Task: estimate the r²SCAN+rVV10//rev-vdW-DF2 result for splitting of (CH3)2NNH2* into N(CH3)2* and NH2* on the (111) face of rhodium with preadsorbed nitrogen at 6.0 × 10¹⁴ cm⁻² (supercell area of 1.01 nm²) (remark: the same calculation in rev-vdW-DF2 missed its lab check on clean surfaces' barriers; the layer has a lower arrangement that the search missed; the layer rearranges into a higher form than its reference, and a lower one may exist; any barrier to entering the layer is left out; the slab's lower magnetic state isn't used).
Answer: energy of the transition state relative to the gas-phase reactant -1.23 eV

Q: What does RPBE//rev-vdW-DF2 give for the reaction Ru(acac)2(CO)2* → Ru(acac)2(CO)* + CO* on Ru(0001) precovered with 1.9 acac per nm² (1.59 nm² cell, acac: acetylacetonate) (remark: the saddle has no imaginary mode on a rigid slab; any barrier to entering the layer is left out)?
A: The energy of the transition state relative to the gas-phase reactant is 2.63 eV.

Task: estimate the r²SCAN+rVV10//rev-vdW-DF2 result for *CH3OH → *CH2OH + *H on Mo(110) predosed with bromine to 6.2 atoms nm⁻² (supercell area of 1.12 nm²) (remark: the same calculation in rev-vdW-DF2 missed its lab check on clean surfaces' barriers; any barrier to entering the layer is left out).
Answer: energy of the transition state relative to the gas-phase reactant 0.11 eV

Q: What does RPBE//rev-vdW-DF2 give for the reaction Ir(C2H4)2(acac)* → Ir(CH3C(O)CC(CH3)O)(C2H4)2* + H* on Ir(111) (acac: acetylacetonate) (remark: it probably has a faster way to split)?
A: The energy of the transition state relative to the gas-phase reactant is 0.94 eV.